Calculated properties

[DFT (PBEsol)] Li₂NbO₃ [C2/m], substitutional Sb on the Nb site, substitution level 1/6: substitution energy E_sub = 4.4 eV